reaction of F(H3SiO)2Si–OH with HF and H2O
functional: ωB97M-V (Psi4, basis: jun-cc-pV(Q+d)Z)
barrier: -0.020 eV

substitutional Ga on Si site 1 (1 Ge and 3 Si neighbors) in layer 2 of the a-Ti0.50(Si,Ge)0.50/Si0.5Ge0.5 interface (sample 13)
functional: r2SCAN (our DFT code, on VASP's structure)
segregation energy from the bulk: -0.04 eV
shift of the electron barrier: 0.160 eV

S-doped Cu Σ3(110) twist GB (interstitial site 1)
functional: PET-MAD (a learned potential)
segregation energy per defect: -0.43 eV
excess volume: 0.856 Å

Σ5(210) Rh grain boundary with B at interstitial site 1 and P at the loose substitutional site
functional: r2SCAN (VASP, on a learned potential's structure, grain ang: 14, mesh ang: 32, relaxed ang: 9)
segregation energy per defect: -1.28 eV